| Compound | Space group | Case | Method | Electron affinity [eV] | observed |
|---|---|---|---|---|---|
| Zn2AsBr (11-20) | R3m | 10.1 Å thick film | r²SCAN+rVV10 | 4.0 | - |
| MoSeTe | P-3m1 | 2D sheet, 2-layer slab | HSE06@PBE | 3.2 | - |
| In3Al2As2Sb3 (100) | Imm2 | 8.9 Å thick film | rev-vdW-DF2 | 4.0 | - |
| InBP2 (11-20) | P3m1 | 7.3 Å thick film | PBE | 4.2 | - |
| Ga2Al2GeO8 (001) | C2/m | 22.9 Å thick film | HSE06@PBE | 4.7 | - |
| zinc-blende SiGe | F-43m | (110) surface, 9.8 Å film, hydrogen-capped | PBEsol | 3.5 | - |
| HAlSO | - | 2D sheet | PBE | 2.1 | - |
| wurtzite boron nitride (11-20) | - | 11.5 Å thick film | HSE06@PBE | 2.1 | BN (cubic, F-43m): electron affinity = -0.3 eV |